aminated m-HfO2(001) with 3.8 bridging NH2/nm² and 3.8 bridging OH/nm², Mo(CO)6 adsorbed, 1.06 nm² cell by r2SCAN+rVV10 (remark: the slab has a lower form) → change in the cell's dipole moment on adsorption (positive if its positive end points outward) 0.08 e Å, zero-point correction to the adsorption energy 0.02 eV, harmonic entropy of adsorption (250 °C, 1 bar) -172 J/(mol K)
clean W(110) surface, reaction [C4H9S]* + ZrCp(NMe2)3 → NMe2* + [C4H9S]Zr(C5H5)(NMe2)2 (ZrCp(NMe2)3 = (cyclopentadienyl)tris(dimethylamido)zirconium) at a full inhibitor layer of butanethiol (bound by BuSH → C4H9S* + ½ H2; 6.1 per nm²), 1.48 nm² cell by rev-vdW-DF2//r2SCAN+rVV10 (remark: not checked against measurements; an inhibitor lifts off the surface, over an unknown barrier; from a constrained structure, not a true saddle) → transition-state energy (relative to the separated reactants) 8.59 eV, activation barrier (from the adsorbed state) 9.04 eV
amorphous SiO2 surface with an OH density of 4.1 nm⁻², reaction [C7H17NO2Si]H* + Ru(EtCp)2 → [C7H17NO2Si]Ru(EtCp)* + EtCpH (Ru(EtCp)2 = bis(ethylcyclopentadienyl)ruthenium) at a full inhibitor layer of (3-aminopropyl)triethoxysilane (bound by APTES + H* → SiC7H18NO2* + C2H6O; 1.4 per nm²), 1.45 nm² cell, gas at 10 Pa by transition-state theory on HSE06-D3(BJ)//r2SCAN+rVV10 (remark: not checked against measurements; an unconfirmed saddle; one patch of a glass that a learned potential made; the slab has a lower form; with estimated vibrations) → Arrhenius activation energy of the reaction from the adsorbed state (250 °C) 2.80 eV, log10 of the reverse rate constant in s⁻¹ (250 °C) 9.8, log10 of the reaction probability per collision (250 °C) -26.6
bare Cu(100), reaction [C4H9S]* + Hf(NMe2)4 → NMe2* + [C4H9S]Hf(NMe2)3* (Hf(NMe2)4 = tetrakis(dimethylamido)hafnium) at a full inhibitor layer of butanethiol (bound by BuSH → C4H9S* + ½ H2; 5.9 per nm²), 1.01 nm² cell, gas at 10 Pa by transition-state theory on r2SCAN+rVV10 (remark: not checked against measurements; a higher saddle may lie on the way; a product has no bond to the surface, and might desorb; a surface atom is drawn up, over an unknown barrier; an inhibitor lifts off the surface, over an unknown barrier; from a constrained structure, not a true saddle; includes a rearrangement of the surface; the product can fall back, so it assumes a further step that takes 1 s; the separated products may be too high; the top may be a constrained point on the way into the layer; with estimated vibrations) → log10 of the net rate per site in s⁻¹, ignoring competing reactions (150 °C) -40.1, log10 of the net rate per site in s⁻¹, ignoring competing reactions (250 °C) -36.0, log10 of the net rate per site in s⁻¹, ignoring competing reactions (350 °C) -33.2
clean TiN(100), reaction [C3H7O]* + MoCl5 → Cl* + [C3H7O]MoCl4 at a full inhibitor layer of isopropanol (bound by iPrOH → C3H7O* + ½ H2; 5.0 per nm²), 1.78 nm² cell by r2SCAN+rVV10 (remark: not checked against measurements; from a constrained structure, not a true saddle; the adsorbed precursor is ionized, so this holds only at about one per cell) → activation barrier (from the adsorbed state) 2.61 eV
clean Ru(0001) surface, reaction [C6H17N2Si]* + Ru(acac)2(CO)2 → [C6H17N2Si]Ru(acac)2(CO)* + CO (Ru(acac)2(CO)2 = bis(acetylacetonato)dicarbonylruthenium) at a full inhibitor layer of bis(dimethylamino)dimethylsilane (bound by SiMe2(NMe2)2 → SiC6H17N2* + ½ H2; 1.9 per nm²), 1.57 nm² cell, gas at 10 Pa by transition-state theory on optB88-vdW//r2SCAN+rVV10 (remark: not checked against measurements; from a constrained structure, not a true saddle; with estimated vibrations) → log10 of the rate constant of the reaction from the adsorbed state in s⁻¹ (250 °C) -7.0